Calculated properties

1. WCr4 (space group I4/m), (110) surface, 9.2 Å film: MACE-MPA-0 (machine-learned potential) surface energy 3.37 J/m2
2. Zr₆B₂CS₃ (space group C2/m, no. 12), (100) surface, 15.0 Å thick film: PBEsol density of states within about 0.2 eV of the Fermi level 0.302 states/eV per atom
3. lithium potassium sulfate (space group P31c, no. 159), Cd_{Li}, site fraction 1/6: LDA net spin moment of the cell 1 μB, largest spin moment on one atom 0.220 μB
4. VMo₃, film with its surfaces parallel to the (010) planes, parent-cubic {110} orientation, thickness of about 9 Å, with replacement of the outermost vanadium by niobium: r²SCAN (remark: doubtful) density of states within about 0.2 eV of the Fermi level 0.716 states/eV per atom
5. Y₄AlCl₅ (space group C2/m, no. 12), (010) surface, 3.7 Å thick film: PBEsol surface energy 0.58 J/m2
6. Zr₂Rh₂Au (space group P4/mbm, no. 127): r²SCAN-L density of states within about 0.2 eV of the Fermi level 0.717 states/eV per atom
7. strontium nitride hydride (space group R-3m, no. 166), (11-20) surface, 13.2 Å thick film: HISS (remark: doubtful: it includes the strain energy of another functional's geometry) surface energy 1.00 J/m2
8. Na₃GaI₄ (space group I4/mmm, no. 139), neutral Vac_{Na} (site 1 of 2), 32-atom host supercell: BEEF-vdW (remark: doubtful: the moment doesn't fit the electron count, so bands are partly filled on this k-mesh) net spin moment of the cell 0.542 μB, largest spin moment on one atom 0.039 μB
9. Mn2Al5Ga (space group Cmmm): PBEsol net moment 0.44 μB/atom
10. HfZrS₃Se (space group C2/m, no. 12): HSE06+D3 calculated smallest direct gap 1.576 eV
11. Cs₂Ca₂AsSb (space group P4mm, no. 99): r²SCAN0 volume 40.2 Å³/atom
12. Ti₂Si (space group P-62m, no. 189), (10-10) surface, 11.8 Å thick film: GAM (remark: doubtful: it includes the strain energy of another functional's geometry) surface energy 2.82 J/m2
13. Rh₂Al₅ (space group P6₃/mmc, no. 194), Ag_{Rh} (9-fold site), site fraction 1/8: AM05 density of states within about 0.4 eV of the Fermi level 0.253 states/eV per atom
14. NaCaCoH₆ (space group F-43m, no. 216), (110) surface, 4.9 Å thick film: r²SCAN electron affinity 2.00 eV
15. Mg2Cr2Fe4B7C (space group Fmm2), middle pair: r²SCAN largest spin moment on one atom 1.694 μB
16. Ta₄Nb₃C₇ (space group R-3m, no. 166): vdW-DF density of states within about 0.4 eV of the Fermi level 0.346 states/eV per atom
17. CuIrS₂ (space group P2₁/m, no. 11), neutral Ir_{S} (site 2 of 2), 32-atom host supercell: r²SCAN calculated widest gap near the Fermi level 0.338 eV, calculated gap between filled and empty levels 0.223 eV
18. NbVW₂ (space group F-43m, no. 216), Fe_{W} (next to 4 V and 4 W), Fe doping level: 12.5%: HSE12 density of states within about 0.4 eV of the Fermi level 0.508 states/eV per atom
19. SrPO3F (space group P21/c), (001) surface, 6.9 Å film: HSE06 mean distance to the nearest neighbour 1.685 Å, distance between the film's outermost nuclei 5.726 Å, shortest distance between two atoms 1.491 Å
20. InGaSSe (space group Pmn2₁, no. 31), (100) surface, 3.9 Å thick film: LDA electron affinity 4.75 eV
21. Ac2SH4 (space group R-3m), neutral H vacancy (11-fold site), 49-atom cell, from the pure elements: r²SCAN defect formation energy 1.22 eV
22. La₂Au₃AgAl₄ (space group C222, no. 21), Pb_{Al} (site 2 of 3), site fraction 1/12: BLYP (remark: doubtful: it includes the strain energy of another functional's geometry) substitution energy 1.43 eV
23. HfTa₂MoC₃ (space group Cm, no. 8): PBEsol+DMFT largest lasting moment of a d shell in the paramagnet 0.000 μB, largest instantaneous moment of a d shell 1.723 μB, mass enhancement of the quasiparticles 1.020
24. CaIn₆Sn (space group P4/mmm, no. 123), neutral Vac_{In} (site 1 of 2), 32-atom host supercell: PBEsol density of states within about 0.4 eV of the Fermi level 0.449 states/eV per atom